Computed values

When monoclinic MnFe2 intermetallic in No. 12 (-0.75% equibiaxial strain in (001)) is calculated with MEAM (force field), the total energy per atom referenced to zero strain is 0.684 meV atom⁻¹ and the average in-plane stress (tensile positive) is -1.234 GPa.
When wurtzite AlN (ε_biax = +3% in the (0001) plane, all other strains zero) is calculated with DFT (r2SCAN), the total energy per atom referenced to zero strain is 29.88 meV atom⁻¹ and the average in-plane stress (tensile positive) is 14.39 GPa.
When trigonal copper iron selenide (Cu5FeSe6) in No. 156 (ε_biax = +3% in the (0001) plane, all other strains zero) is calculated with PET-OMat-S (machine-learned potential), the total energy per atom referenced to zero strain is 13.81 meV atom⁻¹ and the average in-plane stress (tensile positive) is 3.408 GPa.
We ran DFT (PBE) on rhombohedral magnesium zinc oxide (MgZnO2) in No. 166 (+0.75% equibiaxial strain in (0001)) and found that its total energy per atom referenced to zero strain is 0.919 meV atom⁻¹ and its average in-plane stress (tensile positive) is 2.461 GPa.
We ran Stillinger-Weber (force field) on monoclinic ZnCd3SSe3 in No. 6 (+2.4% equibiaxial strain in (001)) and found that its total energy per atom referenced to zero strain is 10.42 meV atom⁻¹ and its average in-plane stress (tensile positive) is 2.660 GPa.
We ran DFT (r2SCAN) on K2NiF4-type TiSr2O4 (+2% uniaxial deformation along [100], cell otherwise fixed) and found that its total energy per atom referenced to zero strain is 3.900 meV atom⁻¹ and its applied uniaxial stress (σ > 0 for tension) is 4.772 GPa.
When CdHgSeTe in P3m1 (+4.5% shear strain between [0001] and [11-20]) is calculated with DFT (PBEsol), the total energy per atom referenced to zero strain is 2.023 meV atom⁻¹ and the stress in shear is 0.446 GPa.
When β-BeO (ε_biax = +2% in the (001) plane, all other strains zero) is calculated with Tersoff (force field), the total energy per atom referenced to zero strain is 9.688 meV atom⁻¹ and the average in-plane stress (tensile positive) is 8.943 GPa.
When baddeleyite (ZrO2) (+2.25% equibiaxial strain in (001)) is calculated with rigid-ion Morse (force field), the total energy per atom referenced to zero strain is 19.46 meV atom⁻¹ and the average in-plane stress (tensile positive) is 11.51 GPa.
We ran SevenNet-l3i5 (machine-learned potential) on MgZn2O3 in P3m1 (+0.75% biaxial strain in the (0001) plane) and found that its total energy per atom referenced to zero strain is 0.846 meV atom⁻¹ and its average in-plane stress (tensile positive) is 1.451 GPa.
We ran DFT (PBE) on tetragonal Ge3Si in No. 115 (+0.75% uniaxial strain parallel to [100]) and found that its total energy per atom referenced to zero strain is 0.503 meV atom⁻¹ and its applied uniaxial stress (σ > 0 for tension) is 0.936 GPa.
When cubic copper oxide (Cu2O) in No. 224 (+2.4% equibiaxial strain in (110)) is calculated with DFT (PBE), the total energy per atom referenced to zero strain is 2.051 meV atom⁻¹ and the average in-plane stress (tensile positive) is 1.153 GPa.
We ran rigid-ion Morse (force field) on cubic barium strontium titanium oxide (BaSrTi2O6) in No. 225 (-1.5% uniaxial strain parallel to [111]) and found that its total energy per atom referenced to zero strain is 2.725 meV atom⁻¹ and its applied uniaxial stress (σ > 0 for tension) is -4.684 GPa.
We ran DFT (PBEsol) on monoclinic HfO2 in No. 14 (+2.4% equibiaxial strain in (001)) and found that its total energy per atom referenced to zero strain is 16.70 meV atom⁻¹ and its average in-plane stress (tensile positive) is 9.879 GPa.
We ran SevenNet-l3i5 (machine-learned potential) on Ge3Si3N8 in Pm (-0.5% biaxial strain in the (100) plane) and found that its total energy per atom referenced to zero strain is 0.653 meV atom⁻¹ and its average in-plane stress (tensile positive) is -1.802 GPa.
We ran PET-OMat-S (machine-learned potential) on a two-dimensional (2D) nanosheet of GeSe (isotropic in-plane strain of +3%) (remark: doubtful: it relaxed to a cell whose proportions differ from the given one's by over 8%) and found that its total energy per atom referenced to zero strain is 10.51 meV atom⁻¹ and its average in-plane stress (tensile positive) is 1.188 N/m.
We ran MACE-MPA-0 (machine-learned potential) on orthorhombic RuB2 (+1.6% equibiaxial strain in (001)) and found that its total energy per atom referenced to zero strain is 7.128 meV atom⁻¹ and its average in-plane stress (tensile positive) is 7.559 GPa.
When a two-dimensional (2D) nanosheet of tungsten selenide (WSe2) (isotropic in-plane strain of +1%) is calculated with Stillinger-Weber (force field), the total energy per atom referenced to zero strain is 2.969 meV atom⁻¹ and the average in-plane stress (tensile positive) is 1.494 N/m.
When Zn8S7Te in P3m1 (+1.2% uniaxial strain along [11-20]) is calculated with MACE-MPA-0 (machine-learned potential), the total energy per atom referenced to zero strain is 0.681 meV atom⁻¹ and the applied uniaxial stress (σ > 0 for tension) is 0.855 GPa.
When PbSe in Cmcm (+1.2% uniaxial strain along [100]) is calculated with rev-vdW-DF2, the total energy per atom referenced to zero strain is 0.622 meV atom⁻¹ and the applied uniaxial stress (σ > 0 for tension) is 0.589 GPa.
When LiTl2InF6 in Fm-3m (+1% uniaxial strain along [001]) is calculated with vdW-DF2, the total energy per atom referenced to zero strain is 0.145 meV atom⁻¹ and the applied uniaxial stress (σ > 0 for tension) is 0.260 GPa.
When rhombohedral cobalt nickel silicide (CoNiSi4) in No. 166 (ε_biax = +3% in the (10-10) plane, all other strains zero) is calculated with PET-MAD-S 1.6 (machine-learned potential), the total energy per atom referenced to zero strain is 23.37 meV atom⁻¹ and the average in-plane stress (tensile positive) is 9.517 GPa.
When monoclinic palladium platinum germanide (PdPt3Ge4) in No. 6 (+0.75% equibiaxial strain in (010)) is calculated with PET-OMAD-S (machine-learned potential), the total energy per atom referenced to zero strain is 0.770 meV atom⁻¹ and the average in-plane stress (tensile positive) is 1.064 GPa.
We ran PBE+D3(BJ) on trigonal titanium tin sulfide (TiSnS4) in No. 164 (+1.6% equibiaxial strain in (0001)) and found that its total energy per atom referenced to zero strain is 4.882 meV atom⁻¹ and its average in-plane stress (tensile positive) is 2.451 GPa.